Relaxed structures from a DFT study of these cases:
- (dimethylamino)trimethylsilane adsorbed on α-cristobalite SiO2(101) with 4.9 OCH3 per nm²
- the reaction OMe* + SiMe3(NMe2) → NMe2* + SiMe3(OMe) (SiMe3(NMe2) = (dimethylamino)trimethylsilane) on α-cristobalite SiO2(101) with 4.9 OCH3 per nm²
- the reaction SiMe3(NMe2) → SiMe3* + NMe2* (opening one of the surface's Si-O bonds; SiMe3(NMe2) = (dimethylamino)trimethylsilane) on α-cristobalite SiO2(101) with 4.9 OCH3 per nm²

They can include metastable forms and reference structures, such as a clean host or a free molecule. Learned potentials proposed many of the starting structures, and made any amorphous part.

A slab (C8H32O64Si32), relaxed in r2SCAN+rVV10 with the first 40 atoms held:
136
Lattice="12.8567 0 0 -2.0524 12.6918 0 0 0 30" pbc="T T F"
H 7.08 2.814 6
H 3.353 5.987 6
H -0.375 9.16 6
H 8.755 12.333 6
H 1.73 0.184 6.474
H 10.859 3.357 6.474
H 7.132 6.53 6.474
H 3.405 9.703 6.474
O 5.86 1.102 7.332
O 2.133 4.275 7.332
O 11.262 7.448 7.332
O 7.535 10.621 7.332
Si 6.589 2.542 7.355
Si 2.862 5.715 7.355
Si -0.866 8.888 7.355
Si 8.264 12.061 7.355
Si 2.254 0.295 7.843
O 9.267 0.518 7.774
Si 11.383 3.467 7.843
O 5.539 3.691 7.774
Si 7.656 6.64 7.843
O 1.812 6.864 7.774
Si 3.929 9.813 7.843
O 10.941 10.037 7.774
O 0 2.816 7.898
O 9.129 5.989 7.898
O 5.402 9.162 7.898
O 1.675 12.335 7.898
Si 5.232 0.017 8.345
O 2.383 1.84 8.29
Si 1.505 3.19 8.345
O 11.512 5.013 8.29
Si 10.634 6.363 8.345
O 7.785 8.186 8.29
Si 6.907 9.536 8.345
O 4.058 11.358 8.29
O 7.806 2.577 8.414
O 4.078 5.75 8.414
O 0.351 8.923 8.414
O 9.481 12.096 8.414
Si 9.106 1.719 8.841
Si 5.377 4.892 8.844
Si 1.65 8.065 8.847
Si 10.774 11.237 8.839
O 10.407 2.677 8.864
O 6.68 5.847 8.865
O 2.952 9.022 8.866
O -0.774 12.188 8.867
O 5.276 0.623 9.845
O 1.54 3.828 9.83
O 10.671 7.003 9.828
O 6.93 10.175 9.831
O 8.922 1.113 10.321
O 5.181 4.287 10.327
O 1.464 7.472 10.337
O 10.534 10.63 10.313
Si 4.733 0.367 11.344
O 0.254 2.117 11.312
Si 1.001 3.55 11.324
O 9.336 5.318 11.299
Si 10.107 6.736 11.315
O 5.615 8.49 11.311
Si 6.382 9.913 11.328
O 1.916 11.635 11.359
O 3.695 1.543 11.725
O 9.083 7.904 11.735
Si 9.551 1.292 11.799
Si 5.808 4.455 11.807
O -0.042 4.701 11.757
Si 2.07 7.624 11.828
O -0.21 10.088 11.789
Si -1.672 10.774 11.78
O 5.357 11.08 11.762
O 11.018 0.624 11.888
O 7.273 3.783 11.889
O 3.546 6.978 11.92
O 9.698 2.854 12.185
O 5.955 6.014 12.203
O -1.499 12.326 12.195
Si 12.536 0.989 12.309
Si 8.788 4.182 12.302
Si 5.068 7.36 12.324
O 2.18 9.176 12.27
Si 1.266 10.511 12.304
O 5.935 0.403 12.422
O 2.227 3.592 12.376
O 11.326 6.761 12.375
O 7.606 9.947 12.38
O 8.559 0.562 12.831
Si 3.529 2.73 12.805
O 4.82 3.709 12.847
Si -0.237 5.91 12.817
O 1.087 6.843 12.845
Si 8.896 9.093 12.821
O 10.226 10.026 12.843
Si 5.221 12.281 12.847
O -0.211 1.568 13.82
O 8.879 4.773 13.808
O 5.18 7.951 13.824
O 1.188 11.111 13.808
O 3.335 2.073 14.267
O -0.527 5.386 14.32
O 8.626 8.545 14.314
H 3.887 10.117 14.337
O 5.162 11.769 14.372
H 0.605 3.688 14.709
H 9.757 6.847 14.723
H -0.392 10.131 14.742
H 6.397 6.548 14.763
H 1.092 0.351 14.879
H 10.03 3.406 14.865
C 0.673 10.34 14.885
C 0.078 0.751 14.951
C 9.096 3.964 14.96
C 5.568 7.227 14.983
H 1.209 9.39 14.984
C 4.148 10.972 14.966
H 10.169 12.618 15.037
H 8.27 3.264 15.112
C 0.45 4.699 15.094
H 1.403 5.239 15.09
C 9.608 7.864 15.091
H 10.565 8.393 15.069
H 3.255 11.572 15.149
H 4.485 3.379 15.412
H 4.722 6.655 15.378
C 3.65 2.679 15.508
H 5.897 7.948 15.73
H -0.001 1.378 15.84
H 9.165 4.629 15.822
H 0.8 10.916 15.802
H 2.78 3.213 15.903
H 4.539 10.598 15.913
H 0.081 4.642 16.119
H 9.247 7.829 16.12
H 3.927 1.893 16.211
